DFT results

Rh3Ni5 in I-4m2
functional: DFT (r2SCAN)
remark: doubtful
lowest optical phonon frequency at Γ (imaginary shown as negative): 130.3 1/cm

CdAl4Sb4Se in R3m
functional: DFT (PBEsol)
hole conductivity effective mass (directional harmonic mean): 0.186 m₀

Fe4Co6Pd5Pt in P-1
functional: SevenNet-l3i5 (machine-learned potential)
Hill shear modulus: 51.06 GPa
isotropic Young's modulus in the Voigt–Reuss–Hill (VRH) scheme: 137.8 GPa
VRH Poisson's ratio: 0.349
polycrystalline longitudinal sound velocity: 4.627 km s⁻¹
vt (polycrystal): 2.226 km s⁻¹
Debye temperature ΘD from the average sound velocity: 315.8 K

NiCu5Pd3 in Imm2
functional: SevenNet-0 (machine-learned potential)
remark: without LO-TO splitting
highest Γ-point phonon frequency: 208 1/cm

AgHg2GaS4 in I-42m
functional: hybrid DFT (HSE06)
heat of formation: -0.4 eV per atom

V3C in Pmmn
functional: mBEEF
DOS near EF (about ±0.2 eV): 0.564 states/eV per atom

TaAgGa2 in P4/mmm, lattice fixed to that of TaCuGa2
functional: DFT (r2SCAN)
Debye temperature ΘD from the average sound velocity: 370.7 K

HfTiZr4Ga4 in P4/m
functional: hybrid DFT (HSE06)
heat of formation: -0.6 eV per atom

ordered Hg0.2Mg0.8S in I-4, [110] axis strained uniaxially by +4.5%
functional: hybrid DFT (HSE06)
electron band mass: 0.28 m₀

W3Ti2Si2C7 in R3m, uniaxial strain ∥ [0001]: +2%, transverse dimensions constant
functional: DFT (r2SCAN)
average nearest-neighbor distance ⟨dNN⟩: 1.981 angstrom
shortest Ti–neighbor distance in the first coordination shell: 1.992 angstrom
first-shell Ti bond distance (max.): 2.195 angstrom

Ca2Ni4AgSb3 in P-4m2
functional: HISS
average volume per atom: 19 Å³ per atom

CsKZn2Bi2 in P-3m1
functional: DFT (r2SCAN)
heat of formation: -0.4 eV per atom

BeMgO2 in I-42d
functional: DFT (PBEsol)
average volume per atom: 9 Å³ per atom

BaVI4 in P2/m
functional: BEEF-vdW
compression modulus: 10 GPa

Na3WO4 in I-42m
functional: DFT (PBEsol)
crystal density: 4.252 g cm⁻³
average nearest-neighbor distance ⟨dNN⟩: 2.026 angstrom
unit-cell parameter a: 5.497 angstrom
unit-cell parameter c: 8.187 angstrom
⟨dNN⟩ (W site, 4-fold coordination): 1.836 angstrom

monoclinic ZrO2 in P21/c, +3% shear strain between [010] and [100]
functional: PET-MAD-S 1.6 (machine-learned potential)
E(ε) − E(0): 4.049 meV per atom
τ: 3.665 GPa

SrAg2SnS3Se in P21
functional: GW (G₀W₀@r2SCAN)
onset of the high-absorption region (α ≥ 10/μm): 2.876 eV
R(589 nm): 21.70 %
refractive index at a wavelength of 589 nm: 2.744
k at 589 nm: 0.020
refractive index at a wavelength of 193 nm: 2.362
k at 193 nm: 1.693

Cr4Ru in I4/m, -3% biaxial strain in the (100) plane
functional: MACE-MPA-0 (machine-learned potential)
E(ε) − E(0): 26.01 meV per atom
average in-plane stress (tensile positive): -11.38 GPa

SrGeF6 in R-3m
functional: hybrid DFT (HSE06)
computed direct band gap: 8.280 eV
Hill shear modulus: 18.90 GPa
isotropic Young's modulus in the Voigt–Reuss–Hill (VRH) scheme: 51.40 GPa
elastic stiffness c11: 80.68 GPa
elastic stiffness c12: 57.66 GPa
elastic stiffness c13: 36.70 GPa

La2Y2In2O in I4/mmm
functional: PBEsol+SOC
remark: doubtful: the average over energy may be far from the value at the Fermi level itself, and can even change the other way
DOS near EF (about ±0.2 eV): 0.694 states/eV per atom

YHfNi2 in P4/mmm
functional: MACE-MPA-0 (machine-learned potential)
compression modulus: 96 GPa

AgSbSe in Pnma
functional: DFT (r2SCAN)
average volume per atom: 29 Å³ per atom

NbRu7 in Fm-3m
functional: PET-OMat-S (machine-learned potential)
average volume per atom: 14 Å³ per atom

C14H22Cl2Cu2N4O2 in P-1, external pressure of 6 GPa
functional: rVV10
remark: doubtful: the cell isn't fully relaxed
lowest optical phonon frequency at Γ (imaginary shown as negative): 43.46 1/cm